{"compound": "LuMoO4Cl", "space_group": "P-1", "system": "(010) surface, 11.9 Å film", "method": "HISS+SOC", "calculated direct gap E_g,dir [eV]": 4.680}
{"compound": "cubic FeCoAl₂", "space_group": "Fm3̄m", "system": "(1 1 0) face, t_film = 10.0 Å", "method": "DFT-r2SCAN", "remark": "doubtful: it includes the strain energy of another functional's geometry", "surface energy σ [J/m²]": 2.19}
{"compound": "monoclinic Pt₅Ag₆", "space_group": "C2/m", "method": "MS1", "density of states within about 0.4 eV of the Fermi energy [states/eV per atom]": 0.530}
{"compound": "mitrofanovite Pt₃Te₄", "system": "(112̄0) face, t_film = 4.0 Å", "method": "DFT-PBEsol", "WF [eV]": 4.69}
{"compound": "hexagonal KBaSb", "space_group": "P6₃/mmc", "system": "(112̄0) face, t_film = 11.9 Å", "method": "DFT-HSE06", "calculated E_gap [eV]": 0.63}
{"compound": "hexagonal ZnTe", "space_group": "P6₄22", "system": "substitutional Mo impurity at the Zn site, sublattice concentration 1/12", "method": "DFT-r2SCAN", "lattice parameter along the a axis [angstrom]": 4.230, "cell length c [angstrom]": 9.839, "average distance from the dopant site to its 4 nearest neighbors [angstrom]": 2.835, "atomic volume change ΔΩ/Ω_0 [%]": -1.323}
{"compound": "L12 Fe₃Pt", "space_group": "Pm3̄m", "system": "substitutional vanadium impurity at the Pt site, sublattice concentration 1/8", "method": "PBEsol+DMFT", "largest long-lived d-shell local moment in the paramagnetic state [μB]": 2.221, "largest instantaneous d-electron local moment [μB]": 2.612}
{"compound": "monoclinic Ta₃RhCo₈", "space_group": "P2/m", "system": "substitutional vanadium impurity at the Ta site (next to 12 Co), sublattice concentration 1/6", "method": "DFT-r2SCAN", "substitution energy E_sub [eV]": 0.51}
{"compound": "triclinic Rb₂Cd₂OSeS", "space_group": "P1̄", "method": "DFT-PBEsol", "directional harmonic mean hole mass ⟨1/m_h*⟩⁻¹ [m₀]": 0.628, "ΔH_mix relative to Rb₂Cd₂OSe₂ (C2/m) and Rb₂Cd₂OS₂ (C2/m) [meV atom⁻¹]": 1.994}
{"compound": "ZrS", "space_group": "P4/nmm", "system": "Pd substituting for Zr, 1 in 16", "method": "DFT-PBEsol", "substitution energy E_sub [eV]": 1.52}
{"compound": "trigonal Ta₃MoGa₂C₂", "space_group": "P3m1", "system": "(112̄0) face, t_film = 7.7 Å", "method": "PET-MAD-S 1.6 (machine-learned potential)", "surface energy σ [J/m²]": 2.66}
{"compound": "trigonal ZrNb₂WN₄", "space_group": "P3m1", "system": "substitutional Hf impurity at the Nb site (site 1 of 2), sublattice concentration 1/8", "method": "r2SCAN+SOC", "remark": "doubtful: it includes the strain energy of another functional's geometry", "substitution energy E_sub [eV]": -1.04}
{"compound": "Au5Sn4", "space_group": "I4/m", "method": "DFT-r2SCAN", "density of states within about 0.2 eV of the Fermi energy [states/eV per atom]": 0.398}
{"compound": "tungstenite (WS₂)", "space_group": "P6₃/mmc", "system": "substitutional Li impurity at the W site, sublattice concentration 1/8", "method": "r2SCAN+D3(BJ)", "remark": "doubtful: the moment doesn't fit the electron count, so bands are partly filled on this k-mesh", "net spin magnetic moment per cell [μB]": 1.435, "maximum site-projected spin moment [μB]": 0.170}
{"compound": "cubic Cr₂CoGe", "space_group": "F4̄3m", "system": "substitutional Sn impurity at the Ge site, sublattice concentration 1/8", "method": "PBEsol+DMFT", "largest long-lived d-shell local moment in the paramagnetic state [μB]": 1.175, "largest instantaneous d-electron local moment [μB]": 2.233}
{"compound": "tetragonal Ni₄AuAl₃", "space_group": "P4/mmm", "method": "DFT-HSE06", "density of states within about 0.4 eV of the Fermi energy [states/eV per atom]": 0.364}